amorphous HfO2 with 6.7 OH per nm², reaction C5H13O3Si* + H2 → C5H14O3Si + H* at a full inhibitor layer of trimethoxy(propyl)silane (bound by Si(nPr)(OMe)3 + H* → SiC5H13O2* + CH4O; 2.5 per nm²), 1.19 nm² cell by r2SCAN+rVV10 (remark: this method missed its lab check on layers' densities and losses; one patch of a glass that a learned potential made; the reference surface relaxed to a lower form) → reaction energy from the separated reactants to the adsorbed products 1.54 eV, reaction energy from the separated reactants to the separated products 2.75 eV, energy of desorption of the volatile product 1.21 eV